r2SCAN meta-GGA gives Sc6RuRh (I4/mmm) a shear modulus of 39.8 GPa, a Young's modulus of 102 GPa, a Poisson ratio of 0.28, a density of 4.70 g/cm³, a hydrostatic bulk modulus of 75.9 GPa and a universal anisotropy index of 0.91.
r2SCAN+rVV10 gives Cs3Cu2Br5 (Pnma) a shear modulus of 7.3 GPa, a Young's modulus of 19.0 GPa, a Poisson ratio of 0.30, a density of 4.44 g/cm³, a hydrostatic bulk modulus of 15.7 GPa and a universal anisotropy index of 0.44.
r2SCAN meta-GGA gives InSc2N (P63/mmc, #194) a shear modulus of 75.3 GPa, a Young's modulus of 184 GPa, a Poisson ratio of 0.22, a density of 5.30 g/cm³, a hydrostatic bulk modulus of 108 GPa and a universal anisotropy index of 0.05.
r2SCAN+rVV10 predicts that SnLaSr2O (P4/mmm, #123) has a shear modulus of 39.5 GPa, a Young's modulus of 97.1 GPa, a Poisson ratio of 0.23, a density of 5.68 g/cm³, a hydrostatic bulk modulus of 59.3 GPa and a universal anisotropy index of 0.01.